First-principles data

| crystal | symmetry | theory | remark | calculated band gap [eV] |
|---|---|---|---|---|
| tetragonal NaBa₄Ga₂B₈O₁₈Br₃ | P4₂nm | DFT-HSE06 | - | 4.8 |
| Ni3Rh2Se8 | C2/m | DFT-HSE06 | - | 0.0 |
| hexagonal Zr₄GeC₃ | P6₃/mmc | DFT-r2SCAN | - | 0.0 |
| tetragonal intermetallic V₂Co₂Zn | P4/mbm | DFT-r2SCAN | - | 0.0 |
| monoclinic BaCrF₄ (barium chromium fluoride) | C2/m | DFT-HSE06 | - | 4.3 |
| tetragonal MnGaBr₂F | P4/mmm | DFT-HSE06 | - | 2.6 |
| orthorhombic Sr₅Au₂Si₂ (strontium gold silicide) | Cmce | DFT-HSE06 | - | 0.0 |
| monoclinic NaUCl₄ (sodium uranium chloride) | C2/m | r2SCAN+rVV10 | - | 0.9 |
| RbAgHfSeS2 | P21/m | DFT-HSE06 | - | 1.8 |
| orthorhombic Mg₂GeTe₄ | Pnma | DFT-HSE06 | - | 1.1 |
| CaC2O4N4H6 | P21/c | DFT-HSE06 | - | 6.4 |
| triclinic Sr₃Cr₂O₈ (strontium chromium oxide) | P1̄ | DFT-HSE06 | - | 2.2 |
| cubic Fe₄O₄(AsO₄)₃ | P4̄3m | DFT-HSE06 | - | 1.6 |
| monoclinic Rb₂Ag(SCN)₃ | P2₁/c | DFT-HSE06 | - | 4.3 |
| hexagonal intermetallic Ca₅CdPb₃ | P6₃/mcm | DFT-HSE06 | - | 0.0 |
| tetragonal intermetallic Pd₂CuIn | P4/mmm | DFT-r2SCAN | - | 0.0 |
| HoTmAg2Te4 | Cmm2 | DFT-HSE06 | 4f levels left out | 1.4 |
| Cs2KPuBr6 | Fm-3m | DFT-HSE06 | - | 3.5 |
| Ba(SeH)F | Amm2 | DFT-HSE06 | - | 3.8 |
| monoclinic GaRuO₄ (gallium ruthenium oxide) | P2₁/c | DFT-HSE06 | - | 1.7 |
| rhombohedral Bi₂MgInO₆ (bismuth magnesium indium oxide) | R3 | DFT-r2SCAN | - | 0.3 |
| ThS2Cl2 | C2/m | DFT-HSE06 | - | 3.0 |
| monoclinic Th₂Fe₂Si₂C | C2/m | DFT-HSE06 | - | 0.0 |
| monoclinic SrIn₂Ge (strontium indium germanide) | P2₁/m | DFT-HSE06 | - | 0.0 |